1. gas-phase protolysis Ni(tmeda)Cl2 + H2O2 → Ni(tmeda)(OOH)Cl + HCl, tmeda: tetramethylethylenediamine: ωB97X-D3(BJ) new Ni–O bond length in the first product 1.89 Å, Mayer's bond order for the new nickel-oxygen bond in the first-listed product 0.84, Hirshfeld charge of Ni in the first product 0.27 e, d(H–Cl) of the new bond in the second product 1.28 Å, H–Cl Mayer bond order in the second product (new bond) 0.99